Simulation summary

Within phonons alone in PBEsol, at 300 K, MnP-type nickel monosilicide (No. 62) is found to have an electron mean free path λ (300 K) of 15.1 nm. Na1 Pd2 Si2 (No. 139) was studied in phonons alone in PBEsol, at 300 K, where its electron mean free path λ (300 K) equals 8.9 nm. Within phonons alone in PBEsol, at 300 K, Ca1 Cu1 Si2 Zn1 (No. 119) is found to have an electron mean free path λ (300 K) of 17.7 nm. Ga1 Re1 Rh1 V1 (No. 216) was studied in phonons alone in r2SCAN, at 300 K, where its electron mean free path λ (300 K) equals 13.3 nm. Within phonons alone in r2SCAN, at 300 K, Heusler Ni₂ZrIn is found to have an electron mean free path λ (300 K) of 2.8 nm. Within phonons alone in PBEsol, at 300 K, cubic Laves phase yttrium dialuminide is found to have an electron mean free path λ (300 K) of 6.3 nm. H1 Ir1 Sc1 (No. 51) was studied in phonons alone in PBEsol, at 300 K, where its electron mean free path λ (300 K) equals 13.2 nm. C3 Mo1 Ti1 W1 (No. 160) was studied in phonons alone in PBEsol, at 300 K, where its electron mean free path λ (300 K) equals 17.6 nm. Within phonons alone in PBEsol, at 300 K, Sc2RuPt (Fm-3m) is found to have an electron mean free path λ (300 K) of 56.7 nm. Ba1 Pt1 (No. 194) was studied in phonons alone in PBEsol, at 300 K, where its electron mean free path λ (300 K) equals 19.7 nm. Within phonons alone in PBEsol, at 300 K, Li5Tl2 (R-3m) is found to have an electron mean free path λ (300 K) of 7.3 nm. Within phonons alone in PBEsol, at 300 K, Al1 H3 La2 Si1 (No. 6) is found to have an electron mean free path λ (300 K) of 17.7 nm.